Computed values

crystal	functional	remark	log10(k_f/s⁻¹) at 200 °C	log10(k_f/s⁻¹) at 300 °C	log10(k_f/s⁻¹) at 400 °C
the reaction SiF2N(CH3)2* → N(CH3)2* + SiF2* on Ni-terminated δ-Ni2Si(100) (axes b < a < c)	harmonic transition-state theory on optB88-vdW//rev-vdW-DF2	the same calculation in rev-vdW-DF2 missed its lab check on barriers	0.5	2.8	4.4